{"formula": "Be12Fe", "sg": "I4/mmm", "case": "Pt-on-Fe substitution, 1 in 4", "xc": "mTASK", "density of electronic states g(E) within roughly 0.4 eV on either side of the Fermi level [states/eV per atom]": 0.145}
{"formula": "SrCa5Zn4", "sg": "P4/mmm", "case": "(110) surface, 7.8 Å film", "xc": "HSE", "remark": "doubtful: it includes the strain energy of another functional's geometry", "surface energy per unit area [J/m²]": 0.56}
{"formula": "Y3NiGa3Sn2", "sg": "P-62m", "xc": "SevenNet-0 (machine-learned potential)", "c44 [GPa]": 29.01, "Poisson's ratio (Hill)": 0.388, "longitudinal wave speed cL in a polycrystal [km/s]": 3.543, "shear sound speed (polycrystalline) [km/s]": 1.518, "elastic Debye temperature θD [K]": 183.5}
{"formula": "MnFe2Co3(010) surface", "sg": "Cmmm", "case": "12.0 Å film", "xc": "HSE", "work function Φ [eV]": 4.14}
{"formula": "dimagnesium silicate", "sg": "Cmc21", "case": "Rh-on-Si substitution, 1 in 6", "xc": "HISS", "remark": "doubtful", "calculated largest energy gap near the Fermi level [eV]": 2.804, "experimental value": "undoped Mg2SiO4 (forsterite, olivine, Pnma): band gap = 8.8 eV (approximate)"}
{"formula": "ordered In0.6Ga0.4P0.8Sb0.2", "sg": "P1", "case": "neutral Ga antisite on the In site (site 1 of 3), 40-atom cell, from the pure elements", "xc": "r²SCAN+rVV10", "defect formation energy [eV]": -0.15}
{"formula": "Hf2Au3Cu", "sg": "P4mm", "xc": "GGA-PBEsol", "density of electronic states g(E) within roughly 0.2 eV on either side of the Fermi level [states/eV per atom]": 0.476, "polycrystalline shear modulus in the Voigt-Reuss-Hill approximation [GPa]": 39.17, "Hill Young's modulus EH [GPa]": 109.1, "c11 [GPa]": 180.4, "c12 [GPa]": 173.0, "c13 [GPa]": 134.3}
{"formula": "In3AsS2(001) surface", "sg": "Immm", "case": "11.9 Å film", "xc": "r²SCAN", "calculated electronic band gap [eV]": 0.00}
{"formula": "RuTlF6", "sg": "R-3m", "xc": "GGA-PBEsol", "remark": "doubtful: two programs disagree under PBEsol", "lowest optical phonon frequency at Γ (imaginary shown as negative) [cm-1]": -27.54}
{"formula": "Ag2GeTe3(110) surface", "sg": "Cmc21", "case": "19.8 Å film", "xc": "TASK", "calculated electronic band gap [eV]": 0.78, "experimental value": "bulk Ag2GeTe3 (phase not stated): band gap = 0.25 eV (thermal gap, transport)"}
{"formula": "YbCdSn", "sg": "P-62m", "xc": "HSE", "remark": "doubtful: it includes the strain energy of another functional's geometry", "heat of formation [eV atom⁻¹]": -0.53}
{"formula": "Zr2O2TeS", "sg": "Cm", "xc": "r²SCAN+D3(BJ)", "mean Te–neighbor distance (16 nearest neighbors) [angstrom]": 3.281, "mean S–neighbor distance (16 nearest neighbors) [angstrom]": 3.246}
{"formula": "Hf2Co4Ga3(110) surface", "sg": "C2/m", "case": "11.1 Å film", "xc": "HSE", "magnetic moment per atom [μB per atom]": 0.65}
{"formula": "IrPTe", "sg": "Pca21", "xc": "GGA-PBEsol", "remark": "without LO-TO splitting", "highest-frequency Γ mode without LO–TO splitting [cm-1]": 399}
{"formula": "RhCo7", "sg": "Fm-3m", "case": "Mn-on-Rh substitution, 1 in 4", "xc": "GGA-PBEsol", "density of electronic states g(E) within roughly 0.4 eV on either side of the Fermi level [states/eV per atom]": 1.295, "spin polarization near EF [%]": -39.49}
{"formula": "A15 Nb3Si", "sg": "Pm-3n", "case": "Sb substituting for Si, 1 in 8", "xc": "optB88-vdW", "remark": "doubtful: it includes the strain energy of another functional's geometry", "substitution energy E_sub [eV]": 0.61}
{"formula": "MgPtAgGa(110) surface", "sg": "F-43m", "case": "11.1 Å film", "xc": "PET-OMAD-S (machine-learned potential)", "surface energy per unit area [J/m²]": 0.89}
{"formula": "Ca2Pd4CuAs3", "sg": "P-4m2", "case": "neutral Ca antisite on the Pd site (site 2 of 3), 30-atom cell", "xc": "r²SCAN", "mean outward NN displacement Δr around the defect [angstrom]": 0.219, "greatest distance moved by any host atom [angstrom]": 0.317}
{"formula": "La3GaO(110) surface", "sg": "P4/mmm", "case": "10.7 Å film", "xc": "HSE", "remark": "doubtful: it includes the strain energy of another functional's geometry", "surface energy per unit area [J/m²]": 0.63}
{"formula": "Zr3S(010) surface", "sg": "Cmcm", "case": "10.0 Å film", "xc": "HSE", "density of electronic states g(E) within roughly 0.2 eV on either side of the Fermi level [states/eV per atom]": 0.740}
{"formula": "Sn2GeZnO4", "sg": "Pm", "xc": "rVV10", "remark": "doubtful", "unit-cell parameter c [angstrom]": 9.533, "angle between the a and c axes of the conventional cell [°]": 100.5}
{"formula": "Ni2AuZn(100) surface", "sg": "Pmmn", "case": "8.5 Å film", "xc": "GAM", "remark": "doubtful: it includes the strain energy of another functional's geometry", "surface energy per unit area [J/m²]": 1.21}
{"formula": "YCo2Ge2", "sg": "P4/nmm", "case": "(100) surface, 8.0 Å film", "xc": "HSE", "density of electronic states g(E) within roughly 0.2 eV on either side of the Fermi level [states/eV per atom]": 0.356}
{"formula": "Ir3Co", "sg": "I4/mmm", "case": "(100) surface, 7.5 Å film", "xc": "mBEEF", "magnetic moment per atom [μB per atom]": 0.66}
{"formula": "akimotoite (MgSiO3)", "sg": "R-3", "case": "Cr substituting for Si, 1 in 8", "xc": "r²SCAN", "unit-cell parameter a [angstrom]": 4.762, "unit-cell parameter c [angstrom]": 13.58, "average of the 6 shortest interatomic distances from the doping site [angstrom]": 1.900, "ΔV_atom/V_atom [%]": 1.486}
{"formula": "Co2Pt2Ni3(11-20) surface", "sg": "R-3m", "case": "5.2 Å film", "xc": "GGA-PBEsol", "density of electronic states g(E) within roughly 0.2 eV on either side of the Fermi level [states/eV per atom]": 1.522, "spin polarization near EF [%]": -74.02, "largest on-site spin moment [μB]": 1.992}
{"formula": "Cs2Al2As2O9", "sg": "P-1", "xc": "GGA-PBEsol", "calculated largest energy gap near the Fermi level [eV]": 3.968, "calculated HOMO-LUMO gap [eV]": 3.968}
{"formula": "VZn3Ga3", "sg": "R-3m", "case": "neutral V vacancy, 28-atom cell, from the pure elements", "xc": "DFT-LDA", "remark": "doubtful: it includes the strain energy of another functional's geometry", "defect formation energy [eV]": 2.42}
{"formula": "Pt4Sn", "sg": "C2/c", "case": "neutral Pt antisite on the Sn site, 30-atom cell", "xc": "DFT-LDA", "density of electronic states g(E) within roughly 0.4 eV on either side of the Fermi level [states/eV per atom]": 0.763}
{"formula": "ScInS3", "case": "neutral missing S atom (next to 1 In and 2 Sc) in a sheet, 20-atom cell", "xc": "HSE", "geometric thickness (center to center of the outermost atoms) [angstrom]": 7.240, "mean outward NN displacement Δr around the defect [angstrom]": -0.061, "greatest distance moved by any host atom [angstrom]": 0.698}
{"formula": "Al3B2As5", "sg": "Cm", "case": "P-on-As substitution (next to 2 Al and 2 B), 1 in 25", "xc": "HSE", "remark": "doubtful: it includes the strain energy of another functional's geometry", "substitution energy E_sub [eV]": -0.19}
{"formula": "SnBiSe3(010) surface", "sg": "P21/m", "case": "8.1 Å film", "xc": "TM", "valence band maximum below the vacuum level [eV]": 5.00}